Computed values

| Crystal | Space group | Case | Theory | Remark | d(P–O) for the 6th nearest O atom [angstrom] | Spring constant along the line from phosphorus to the 6th closest oxygen atom [eV/Å²] |
|---|---|---|---|---|---|---|
| ZnInGaO4 (IGZO) | R3m, no. 160 | substitutional P on the In site, ordered model, q = +2 | HSE06 | its small supercell probably lowers the symmetry | 1.80 | -0.8 |